| Formula | Symmetry | Case | Method | Remark | Phonon heat conductivity at a temperature of 200 K [W/(m K)] | Phonon heat conductivity at a temperature of 400 K [W/(m K)] | Phonon heat conductivity at a temperature of 600 K [W/(m K)] |
|---|---|---|---|---|---|---|---|
| 4H-SiC | - | substitutional I impurity at the C site, polytype 4H, site C_h, q = +3, N_def = 1E20 cm^-3, carrier scattering excluded, direction-averaged | HSE06 (partly with r2SCAN force constants) + T-matrix and Boltzmann transport | the same calculation in r2SCAN missed its lab check on dopants that give free carriers; the defect's scattering is probably a little low; from a small supercell, whose images affect the defect strongly | 205 | 112 | 82.1 |
| ZnInGaO4 | R3m | substitutional Be impurity at the In site, ordered structure, charge state -1, off-center Be, free-carrier scattering neglected, defect concentration 1 × 10²⁰ cm⁻³, directionally averaged | PBEsol (partly with r2SCAN force constants) + T-matrix and Boltzmann transport | the same calculation in r2SCAN missed its lab check on dopants that give free carriers; the defect's scattering is probably a little low; the real, disordered material conducts heat much less well | 30.3 | 13.9 | 9.03 |